Q: What does r2SCAN meta-GGA give for BaInGaF6 (space group P3m1)?
A: The B0 is 47 GPa.

Task: estimate the r2SCAN meta-GGA result for inverse perovskite Yb3SnO.
Answer: B0 70 GPa

Q: What does r2SCAN meta-GGA give for Ca2TaIr3 (space group P63/mmc)?
A: The B0 is 162 GPa.

Task: estimate the r2SCAN meta-GGA result for Ta5WRu4 (space group P4/mmm).
Answer: B0 262 GPa

Q: What does r2SCAN meta-GGA give for La2Ga4O9 (space group Pbam)?
A: The B0 is 119 GPa.

Task: estimate the r2SCAN meta-GGA result for Ti2Ni2Pt2ZnAl (space group P-4m2).
Answer: B0 192 GPa

Q: What does r2SCAN meta-GGA give for CrNiP (space group P-62m)?
A: The B0 is 164 GPa.

Task: estimate the r2SCAN+U result for CoMn2(PO4)3 (space group P-1).
Answer: B0 146 GPa

Task: estimate the r2SCAN meta-GGA result for Sc12Co6Pd (space group Im-3).
Answer: B0 76 GPa

Q: What does r2SCAN+U give for BaLa3Ti4O12 (space group P1)?
A: The B0 is 165 GPa.

Q: What does r2SCAN+rVV10 give for CrPS4 (space group C2/m)?
A: The B0 is 32 GPa.

Q: What does r2SCAN meta-GGA give for LuIr2 (space group Fd-3m)?
A: The B0 is 226 GPa.

Q: What does r2SCAN meta-GGA give for LuPtAl (space group Pnma)?
A: The B0 is 130 GPa.

Task: estimate the r2SCAN meta-GGA result for CaLa4Y (space group P4/mmm).
Answer: B0 24 GPa

Q: What does r2SCAN meta-GGA give for RbMoO3(IO3) (space group Pna21)?
A: The B0 is 35 GPa.

Q: What does r2SCAN meta-GGA give for SrInSn (space group P63/mmc)?
A: The B0 is 38 GPa.

Task: estimate the r2SCAN+rVV10 result for Dy5Sb3 (space group P63/mcm).
Answer: B0 76 GPa

Q: What does r2SCAN+rVV10 give for La5As4Te (space group Immm)?
A: The B0 is 70 GPa.

Task: estimate the r2SCAN meta-GGA result for WIr7 (space group Fm-3m).
Answer: B0 377 GPa

Task: estimate the r2SCAN+rVV10 result for LaCuTeSe (space group P21/c).
Answer: B0 62 GPa

Task: estimate the r2SCAN+U result for triplite-type Co2(PO4)F.
Answer: B0 132 GPa

Q: What does r2SCAN+rVV10 give for Y2ScIn3Te6 (space group C2/m)?
A: The B0 is 34 GPa.

Q: What does r2SCAN+rVV10 give for chalcopyrite In0.5Al0.5As?
A: The B0 is 69 GPa.

Q: What does r2SCAN+U give for ZnNiCr4O8 (space group Cm)?
A: The B0 is 198 GPa.

Q: What does r2SCAN meta-GGA give for Ni2PdPtGe2 (space group P4mm)?
A: The B0 is 191 GPa.

Q: What does r2SCAN meta-GGA give for V2Pd9Sb (space group P4/mmm)?
A: The B0 is 172 GPa.

Task: estimate the r2SCAN meta-GGA result for NiCr5S8 (space group P-1).
Answer: B0 84 GPa

Q: What does r2SCAN meta-GGA give for Y2Rh3Ir (space group R-3m)?
A: The B0 is 179 GPa.

Task: estimate the r2SCAN meta-GGA result for Sr6Pt2Ag (space group P-31m).
Answer: B0 24 GPa

Task: estimate the r2SCAN meta-GGA result for ordered Ba1.5Sr0.5Mg (space group P4mm).
Answer: B0 13 GPa

Q: What does r2SCAN meta-GGA give for La5IrIn2 (space group Pbam)?
A: The B0 is 45 GPa.

Task: estimate the r2SCAN+rVV10 result for C7H5KO5S (space group P-1).
Answer: B0 22 GPa